N_O defect in a-In-Ga-Zn-O with a cation ratio of In:Ga:Zn = 1:1:2, site: O, original neighbors: Zn 1.93 Å, Zn 2.01 Å, In 2.08 Å, Zn 2.11 Å
functional: HSE06 (relaxed in HSE06)
remark: a learned potential made the glass; not checked against measurements, and a related check on crystals missed; one site in one model
effective electron–electron correlation energy U: 0.13 eV

O vacancy near the interface of SiO2 on the polar faces of 4H-SiC, C-face (000-1) 4H-SiC/a-SiO2 interface 2, site 2.5 Å into the SiO2, bonded to 2 Si
functional: HSE06
remark: one site in one model; this method missed its lab check
effective U for charge state +1: -1.01 eV
effective U for charge state 0: 3.75 eV
effective U for charge state -1: 0.42 eV

an interstitial O2 molecule in amorphous In-Ga-Zn oxide (In:Ga:Zn = 4:1:1), at a site beside a void where it rests at charge 0 as a triplet O2 molecule, with O bonded to no metal, and O bonded to no metal
functional: HSE06 (relaxed in HSE06)
remark: a learned potential made the glass; not checked against measurements, and a related check on crystals missed; one site in one model
effective electron–electron correlation energy U: 0.69 eV

interstitial H near the monoclinic HfO2(001)/amorphous SiO2 interface, host a-SiO2, depth from interface 1: 6.3 Å, bonded neighbors: 1 O at q = +1, 1 Si at q = -1
functional: r2SCAN
remark: one site in one model; its depth differs with its charge; the same calculation in HSE06 missed its lab check
effective U for charge state 0: -1.19 eV